- NbSi2 (P6422), (10-10) surface, outer planes as cut: Si2/Nb/Si2/Si at depths of 0.0/0.7/1.3/2.0 Å: r²SCAN+rVV10//rev-vdW-DF2 (remark: not checked against measurements) workfunction 4.73 eV; vs lab value: NbSi2 (P6222): work function = 4.34 eV